First-principles data

Formula  Space group  System  Functional  Remark  Result
(010) ordered Cd0.5Zn0.5Se surface  Cm, monoclinic  6.2 Å thick film  PBE0@PBE  -  ionization energy 6.80 eV
MoS2  -  Ta_Mo in a sheet, site fraction 1/12  DFT (PBE)  -  lattice constant a 3.202 Å; height between the outermost atoms 3.139 Å; mean distance from the doped site to its 6 nearest neighbours 2.456 Å; change in area per atom 1.225 %
GeSi2N4  P21/m  neutral Si vacancy (site 1 of 2), 28-atom cell  HSE06+D3(BJ)  -  calculated widest gap near the Fermi level 2.606 eV; calculated gap between filled and empty levels 0.000 eV; largest spin moment on one atom 0.785 μB
MoB4  Immm  (110) surface, 5.1 Å film  DFT-LDA  -  work function 5.21 eV
matlockite-type BaFCl  P4/nmm  -  r2SCAN meta-GGA  -  calculated band gap 5.95 eV
HgZnTe2  P3m1  neutral Hg-on-Te antisite (next to 3 Hg and 1 Zn), 36-atom cell, from the pure elements  PBE+D4  doubtful: it includes the strain energy of another functional's geometry  formation energy 1.42 eV
monoclinic CoGe  C2/m  (100) surface, 17.1 Å film  DFT-LDA  doubtful: it includes the strain energy of another functional's geometry  surface energy 2.17 J/m²
PbZnSSe  P3m1  -  MACE-MPA-0+D3(BJ) (machine-learned potential)  -  elastic constant C44 3.60 GPa; Poisson's ratio (Hill average) 0.310
(010) SnSi2N4 surface  P2_1/m, monoclinic  4.6 Å thick film  PET-OMAD-S (machine-learned potential)  -  surface energy 2.18 J/m²
CoCu  P-6m2, hexagonal  -  MEAM (force field)  without LO-TO splitting  highest zone-center phonon 230 cm⁻¹
Cr  -  film, in (111) orientation,, approximately 11 Å thick, with Co on the outermost Cr sites  rVV10  -  density of states within about 0.2 eV of the Fermi level 0.877 states/eV per atom; spin polarisation near the Fermi level -4.20 %; largest spin moment on one atom 1.130 μB
(111) Cu surface  -  8.4 Å thick film  DFT (PBEsol)  -  density of states within about 0.2 eV of the Fermi level 0.316 states/eV per atom